formula & symmetry & case & functional & remark & result \\
\hline
silicon & - & Pt$_{\mathrm{Si}}$-In$_{\mathrm{Si}}$ associate, in its lowest form at each charge & DD-r2SCAN & - & relaxation volume in charge state 0 10.1 Å^3; lowest (most negative or least positive) strain derivative of the formation energy among defect orientations, (001) biaxial tension, q = 0 -120 meV/%; biaxial strain coefficient of the defect formation energy ((001) plane, tensile positive), highest value over all orientations, charge state 0 -59 meV/%; lowest slope of formation energy vs. tensile strain among defect orientations, uniaxial stress along [110], charge 0 -111 meV/%; highest slope of formation energy vs. tensile strain among defect orientations, uniaxial stress along [110], charge 0 -2 meV/% \\
Ru$_2$Al$_3$ intermetallic & I4/mmm, tetragonal & V_Ru–He complex, He next to 9 Al and 5 Ru & DFT-r2SCAN & rough, from a coarse k-mesh & Ω$_{rel}$ 2.4 Å^3 \\